Computed values

GAM run on NaZrPO5 [C2/c], +3.6% biaxial strain parallel to (001) finished: median ħω of optical transitions = 8.761 eV, E_strain = 15.01 meV atom⁻¹, direction-averaged in-plane stress σ_ip (positive for tension) = 5.301 GPa
GGA-PBEsol run on BaYbCu2Se2F2 [P4mm], keeping the BaEuCu2Se2F2 lattice finished: median ħω of optical transitions = 4.882 eV
HSE06+BSE run on Rb2SnH5F [I4mm], +0.75% uniaxial strain parallel to [100] finished: median ħω of optical transitions = 6.273 eV
GGA-PBEsol run on ZrGeO4 [C2/m] finished: median ħω of optical transitions = 8.479 eV
DFT-LDA run on Ba3GeS4 [P4/mmm] finished: median ħω of optical transitions = 3.703 eV
GGA-PBEsol run on AgNbWO6 [P-421m] finished: median ħω of optical transitions = 5.012 eV
GGA-PBEsol run on SrPbGeSe4 [Ama2], sheared by +1.2% between the [100] and [010] axes finished: median ħω of optical transitions = 3.779 eV, E_strain = 0.158 meV atom⁻¹, tangential stress = 0.157 GPa
GGA-PBEsol run on Al4CO4 [Cmc21], sheared by +6.75% between the [010] and [100] axes finished: median ħω of optical transitions = 8.752 eV, E_strain = 10.73 meV atom⁻¹, tangential stress = 4.091 GPa
GGA-PBEsol run on SnAlF5 [Immm] finished: median ħω of optical transitions = 7.833 eV
r2SCAN meta-GGA run on ZnTe [P42/mnm], +4.5% shear strain between [110] and [001] finished: median ħω of optical transitions = 4.719 eV, E_strain = 3.626 meV atom⁻¹, tangential stress = 0.873 GPa
GGA-PBEsol run on CaGaNO [Pca21] finished: median ħω of optical transitions = 7.150 eV
GGA-PBEsol run on Sn3PbO8 [Pm], -1% biaxial strain parallel to (001) finished: median ħω of optical transitions = 7.115 eV, E_strain = 1.599 meV atom⁻¹, direction-averaged in-plane stress σ_ip (positive for tension) = -2.000 GPa
mTASK run on KCN [Cc], at p = 2 GPa finished: median ħω of optical transitions = 14.55 eV
SOGGA run on SnGaF5 [C2/c] finished: median ħω of optical transitions = 7.478 eV
r2SCAN meta-GGA run on Ga2AlN2P [Imm2], +0.5% biaxial strain in the (010) plane finished: median ħω of optical transitions = 6.302 eV, E_strain = 0.607 meV atom⁻¹, direction-averaged in-plane stress σ_ip (positive for tension) = 1.478 GPa
HSE06+BSE run on SiCl4 [I-43m], at p = 0.5 GPa finished: median ħω of optical transitions = 9.772 eV
HSE06+BSE run on Sr2SI2 [P-3m1] finished: median ħω of optical transitions = 6.221 eV
MS0 run on NiAs-type BaO [P63/mmc] finished: median ħω of optical transitions = 8.085 eV
GGA-PBEsol run on Sr2HfTiO6 [P4/mmm], at p = 7.5 GPa finished: median ħω of optical transitions = 7.353 eV
mBEEF run on WPb3S4Se4 [R3m] finished: median ħω of optical transitions = 2.112 eV
GGA-PBEsol run on Sc4P2SbAsO16 [Immm], +1.2% uniaxial strain parallel to [010] finished: median ħω of optical transitions = 8.240 eV, E_strain = 1.305 meV atom⁻¹, uniaxial stress (+ tensile, − compressive) = 3.758 GPa
r²SCAN+D3(BJ) run on Xe [Im-3m], at 1 GPa finished: median ħω of optical transitions = 10.56 eV
G0W0+BSE run on POCl3 [Pmn21] finished: median ħω of optical transitions = 13.33 eV
TASK run on cubic CaTiO3 finished: median ħω of optical transitions = 7.058 eV
r2SCAN meta-GGA run on Zn3S2Se [P63mc], at p = 2 GPa finished: median ħω of optical transitions = 6.637 eV
mBJ run on thortveitite-type Sc2Ge2O7, at p = 12 GPa finished: median ħω of optical transitions = 10.78 eV
rev-vdW-DF2 run on Hf2Pt2S3Se5 [Pm] finished: median ħω of optical transitions = 2.421 eV
r2SCAN meta-GGA run on ScB3N4 [Amm2], Imm2 order finished: median ħω of optical transitions = 6.385 eV
TASK run on Pb2ZrSnO6 [P4/mmm] finished: median ħω of optical transitions = 7.603 eV
LAK run on Bi4Ti3O12 [I4/mmm], at p = 7.5 GPa finished: median ħω of optical transitions = 6.449 eV
evGW@r²SCAN run on Sr2FeAsO6 [I4/m], ferromagnetic (101) planes stacked antiferromagnetically finished: median ħω of optical transitions = 11.93 eV
r2SCAN meta-GGA run on columbite-type SnO2, -1.5% biaxial strain parallel to (100) finished: median ħω of optical transitions = 9.820 eV, E_strain = 4.542 meV atom⁻¹, direction-averaged in-plane stress σ_ip (positive for tension) = -3.772 GPa